DFT results

* TaWO5 in C2/c: r²SCAN+U computed lowest direct bandgap 1.87 eV
* brownmillerite Sr₂In₂O₅ in Ima2, No. 46, (011) surface plane: r2SCAN E_surf 1.19 J/m2
* brucite-type Fe(OH)₂: HSE06+D3 formation energy from the elements -1.31 eV atom⁻¹ [expt.: formation enthalpy -569 kJ/mol (298.15 K, precipitated)]
* rhombohedral K₃Mn₂O₈ in R3̄m, No. 166: r²SCAN+U formation energy from the elements -1.55 eV atom⁻¹
* hexagonal La₃Ni₁₃B₂ in P6/mmm, No. 191: r2SCAN modulus of elasticity in shear 68 GPa, tensile modulus 178 GPa
* monoclinic BaW₂O₆ in C2/m, No. 12: AFQMC on cohesion (with the RPA's size correction) E_coh (AFQMC) 6.475 eV atom⁻¹, correlation share of E_coh 47 %
* HfN in P63/mmc: r2SCAN modulus of elasticity in shear 176 GPa, tensile modulus 435 GPa [expt.: HfN (rock salt, Fm-3m): shear modulus 174 GPa, Young's modulus 498 GPa (orientation average from single-crystal elastic constants)]
* orthorhombic ZnSiN₂ in Pna2₁, No. 33: r2SCAN formation energy from the elements -0.96 eV atom⁻¹
* orthorhombic Y₂CoC in Cmcm, No. 63: r2SCAN crystallographic density Dx 5.46 g/cm3, energy above the convex hull of competing phases 165 meV atom⁻¹, cohesive energy (E_coh) 5.32 eV atom⁻¹, DOS(EF) 0.63 per eV per atom
* LaNiAs2 in I-4m2: r²SCAN+rVV10 compression modulus 103 GPa
* orthorhombic CsYMnSe₃ in Cmcm, No. 63: r2SCAN modulus of elasticity in shear 16 GPa, tensile modulus 40 GPa
* cubic NiIrSi in F4̄3m, No. 216: r2SCAN crystallographic density Dx 11.49 g/cm3, energy above the convex hull of competing phases -10 meV atom⁻¹, cohesive energy (E_coh) 6.06 eV atom⁻¹, DOS(EF) 0.39 per eV per atom
* CuNbO3 in C2/m: r2SCAN compression modulus 52 GPa
* rhombohedral MgZr₃Fe₈ in R3m, No. 160: r2SCAN atomic volume 14.6 Å3/atom
* Sr2Ir3O8 in C2/m: r2SCAN modulus of elasticity in shear 41 GPa, tensile modulus 111 GPa
* tetragonal Li₂SnSiS₄ in I4̄2m, No. 121: r²SCAN+rVV10 crystallographic density Dx 3.06 g/cm3, energy above the convex hull of competing phases 25 meV atom⁻¹, cohesive energy (E_coh) 3.99 eV atom⁻¹